DFT results

tetragonal zircon BiVO₄
functional: WC
conduction-band effective mass: 1.18 m₀

PdTe2, sheet, +2% biaxial strain in its plane
functional: GLLB-SC
conduction-band effective mass: 0.43 m₀

InSbSe₃ in No. 160, (0001) biaxial strain, ε = -1.5%
functional: mBJ
remark: doubtful
conduction-band effective mass: 0.20 m₀

cubic perovskite NaNbO₃
functional: PBE+SOC
conduction-band effective mass: 0.40 m₀

PbCdS₂ in No. 160, at a pressure of 4 GPa
functional: PW91
conduction-band effective mass: 0.65 m₀

YScIn₂Al₂N₆ in No. 156
functional: DFT-PBEsol
conduction-band effective mass: 0.51 m₀

Pb₄SSeTe₂ in No. 25, +1.6% equibiaxial strain in (010), other strain components zero
functional: DFT-r2SCAN
conduction-band effective mass: 0.16 m₀

In₂Y₃Al₃N₈ in No. 6
functional: DFT-PBEsol
conduction-band effective mass: 0.21 m₀